Computed values

adsorbate-free CoSi2(111) cut to expose an intact Si-Co-Si sandwich layer, surface Co atom (bonded to 7 Si, and to Ta of the adsorbate; 0.4 Å below the adsorbate-free surface's top heavy atom) beside intact adsorbed TaF5, θ = 0.91 nm⁻² by r2SCAN+rVV10 (remark: partly dissociated, with a bond stretched by over 18%) -> distance from Co to its nearest bonded Si neighbour 2.26 angstrom, longest Co–Si bond length 2.47 angstrom, Co–Ta(ads) bond length 2.48 angstrom